Simulation summary

the gas-phase reaction LuF3 → LuF2 + F was studied in PBE0-D3(BJ) (remark: not checked against measurements), where its bond dissociation enthalpy at 298 K equals 606.0 kJ/mol and its reaction entropy at 298 K and 1 bar equals 131 J/(mol K).
the gas-phase reaction Co(MeCp)(chd) → Co(chd) + MeCp (chd: 1,3-cyclohexadiene) was studied in ωB97M(2)//PBE0-D3(BJ) (remark: not checked against measurements; far from the other functionals; a ground state's spin is unsure), where its bond dissociation enthalpy at 298 K equals 626.3 kJ/mol.
the gas-phase reaction Cu(hfac)(N2) → Cu(hfac) + N2 (hfac: hexafluoroacetylacetonato) was studied in ωB97M(2)//PBE0-D3(BJ) (remark: this method missed its lab check), where its bond dissociation enthalpy at 298 K equals 93.3 kJ/mol.
the gas-phase reaction WF(OH)5 → W(OH)5 + F was studied in PBE0-D3(BJ), where its bond dissociation enthalpy at 298 K equals 426.0 kJ/mol and its reaction entropy at 298 K and 1 bar equals 148 J/(mol K).
the gas-phase reaction TaF3Cl2 → TaF3Cl + Cl was studied in PBE0-D3(BJ), where its bond dissociation enthalpy at 298 K equals 401.4 kJ/mol and its reaction entropy at 298 K and 1 bar equals 148 J/(mol K).
Within r2SCAN-D4//PBE0-D3(BJ), the gas-phase reaction Ag(hfac)(CNMe) → Ag(hfac) + CNMe (CNMe: methyl isocyanide, hfac: hexafluoroacetylacetonato) (remark: not checked against measurements) is found to have a bond dissociation enthalpy at 298 K of 168.3 kJ/mol.
Within r2SCAN-D4//PBE0-D3(BJ), the gas-phase reaction AlH3(C2H4) → AlH3 + C2H4 (remark: this method missed its lab check) is found to have a bond dissociation enthalpy at 298 K of 53.0 kJ/mol.
the gas-phase reaction TiCp2Cl2 → TiCpCl2 + Cp was studied in ωB97M(2)//PBE0-D3(BJ) (remark: not checked against measurements), where its bond dissociation enthalpy at 298 K equals 266.5 kJ/mol.
the gas-phase reaction Ti(C5Me5)Br3 → Ti(C5Me5)Br2 + Br was studied in PBE0-D3(BJ) (remark: the functionals disagree widely), where its bond dissociation enthalpy at 298 K equals 295.6 kJ/mol and its reaction entropy at 298 K and 1 bar equals 146 J/(mol K).
the gas-phase reaction InCl2(NCO) → InCl2 + NCO was studied in PBE0-D3(BJ) (remark: not checked against measurements), where its bond dissociation enthalpy at 298 K equals 331.7 kJ/mol and its reaction entropy at 298 K and 1 bar equals 157 J/(mol K).
Within CCSD(T)//PBE0-D3(BJ), the gas-phase reaction As(OMe)3 → As(OMe)2 + OMe (remark: not checked against measurements) is found to have a bond dissociation enthalpy at 298 K of 328.6 kJ/mol.
Within CCSD(T)//PBE0-D3(BJ), the gas-phase reaction ReO3(NEt2) → ReO3 + NEt2 (remark: not checked against measurements) is found to have a bond dissociation enthalpy at 298 K of 356.5 kJ/mol.
the gas-phase reaction WCl5(OiPr) → WCl4(OiPr) + Cl was studied in PBE0-D3(BJ), where its bond dissociation enthalpy at 298 K equals 228.9 kJ/mol and its reaction entropy at 298 K and 1 bar equals 142 J/(mol K).
the gas-phase reaction InH2(vinyl) → InH2 + vinyl was studied in ωB97M(2)//PBE0-D3(BJ) (remark: not checked against measurements), where its bond dissociation enthalpy at 298 K equals 309.4 kJ/mol.
Within r2SCAN-D4//PBE0-D3(BJ), the gas-phase reaction InCl3(NH2Me) → InCl3 + MeNH2 (remark: this method missed its lab check) is found to have a bond dissociation enthalpy at 298 K of 136.2 kJ/mol.
Within r2SCAN-D4//PBE0-D3(BJ), the gas-phase reaction Fe(CO)5 → Fe(CO)4 + CO (remark: this method missed its lab check; a ground state's spin is unsure) is found to have a bond dissociation enthalpy at 298 K of 182.1 kJ/mol.